With r²SCAN+rVV10, we obtain for a freestanding (011)-oriented ZrO₂ thin film 8 cation layers thick, cut from the ferroelectric orthorhombic Pca2_1 phase (polar axis ∥ c, 1 (O → 2 Cl)/38 Å² on each face, +/− faces defined by as-cut P) (remark: not checked against measurements; the film left that phase as it relaxed, and what it became depends on the search) an excess stress per face along the cell's 5.27 Å edge (positive if tensile) of 1.14 N/m, an excess stress per face perpendicular to the cell's 5.27 Å edge (positive if tensile) of 1.40 N/m and a magnitude of the shear excess stress per face along the cell's 5.27 Å edge of 0.19 N/m.